| Crystal | Space group | System | Functional | Remark | Result | measured |
|---|---|---|---|---|---|---|
| orthorhombic La2AlSi | Amm2 | - | r²SCAN | without LO-TO splitting | highest-frequency Γ mode without LO–TO splitting 326 cm^-1 | - |
| rhombohedral TaZr3Mo3Al | R3 | - | PET-OMAD-S (machine-learned potential) | - | V/N 17.8 Å^3/atom | - |
| tetragonal AgGa4AlSe8 | P-42m | - | HISS+SOC | without LO-TO splitting | highest-frequency Γ mode without LO–TO splitting 377 cm^-1 | - |
| monoclinic InGa2AlN2As2 | Pm | external pressure of 2 GPa | GGA-PBEsol | - | V/N 16.9 Å^3/atom | - |
| double perovskite strontium aluminum tantalate | - | uniaxially strained by +2.4% along [001] | r²SCAN | without LO-TO splitting | highest-frequency Γ mode without LO–TO splitting 862 cm^-1 | - |
| trigonal IrSF | P3m1 | external pressure of 4 GPa | PBEsol+D3(BJ)-ATM+SOC | - | V/N 13.9 Å^3/atom | - |
| tetragonal ordered W0.5Mo0.5Pt2 | P4/mmm | uniaxially strained by +2.4% along [001] | GGA-PBEsol | - | lowest zone-centre optic mode frequency (negative when imaginary) 41.46 cm^-1 | - |
| triclinic RbGaBr6 | P1 | - | LDA | doubtful | electron effective mass 1.75 m₀ | - |
| rhombohedral YTiN2 | R-3m | - | WC | - | D(E) averaged from about 0.2 eV below to about 0.2 eV above EF 0.327 states/eV per atom; Fermi velocity averaged over the Fermi surface 5.808 10⁵ m/s | - |
| triclinic LiCuZnSnS2Se2 | P1 | - | r²SCAN | - | reciprocal of the direction-averaged inverse hole effective mass 0.502 m₀; highest phonon frequency at q = 0 for the cell used in the calculation 398.4 cm^-1; alloy formation enthalpy from the C2 parent compounds Cu2ZnSnS2Se2 and Li2ZnSnS2Se2 1.907 meV atom⁻¹ | - |
| defect chalcopyrite HgAl2Se4 | I-4 | - | GGA-PBEsol | - | bulk modulus K 37 GPa | bulk modulus 66 GPa (defect chalcopyrite, second-order Birch-Murnaghan fit, high-pressure X-ray diffraction) |
| trigonal ditantalum silicide | P-3m1 | ε_biax = -1% in the (10-10) plane | HISS | - | theoretical band gap 0.00 eV | unstrained Ta2Si (I4/mcm): band gap 0 eV (metallic, no gap) |
| tetragonal ZrWAg | P4/nmm | - | rev-vdW-DF2 | - | ΔHf -0.03 eV per atom | - |
| AsCrF6 | R-3 | - | HSE | - | ΔHf -2.47 eV per atom | - |
| cubic sodium tetrathiotantalate | P-43m | - | LDA | doubtful | electron effective mass 2.00 m₀ | - |
| CaVB4 | P6/mmm | on the lattice of CaNbB4 | r²SCAN | - | D(E) averaged from about 0.2 eV below to about 0.2 eV above EF 0.422 states/eV per atom; ħω_p (directional average) 3.931 eV; free-carrier plasma energy in the ab plane 4.376 eV; intraband plasma frequency ωp (E ∥ c) 2.837 eV; directionally averaged resistivity–mean free path product 12.55 10⁻¹⁶ Ω m²; bulk resistivity × MFP, basal plane 10.60 10⁻¹⁶ Ω m² | - |